## C16H10 in P21/c, monoclinic
r2SCAN with spin–orbit coupling results
valence spin splitting: 0.00 meV
valence spin splitting coefficient α: 0.00 eV Å
conduction spin splitting: 0.00 meV
conduction spin splitting coefficient α: 0.00 eV Å

## RbIn(PO4)(OH) in P43212
r2SCAN with spin–orbit coupling results
valence spin splitting: 10 meV
conduction spin splitting: 0.00 meV